Within TASK, W_In-H complex near the a-Al2O3/a-In3GaZn2O8 interface (z = 2.5 Å into amorphous In3GaZn2O8, with z = 0 at interface 1) (remark: one site in one model; one charge is only metastable; the glass itself may hold the carrier; includes a wider rearrangement of the stack; its depth differs with its charge; the same calculation in HSE06 missed its lab check) is found to have a thermodynamic charge-state transition energy (+4/+2) measured from the valence band top of amorphous In3GaZn2O8 of 2.21 eV.

interstitial-type O defect near the boundary of non-crystalline HfO2 on non-crystalline In3GaZn2O8 (charge-dependent bonding (+2: 3 Hf + 1 O, -2: 3 Hf), 2.8 Å within a-HfO2 from interface 1) was studied in TASK (remark: one site in one model; one charge is only metastable; the defect moves or rebonds away from this site; the same calculation in HSE06 missed its lab check), where its thermodynamic charge-state transition energy (+2/0) measured from the valence band top of amorphous In3GaZn2O8 equals -1.33 eV.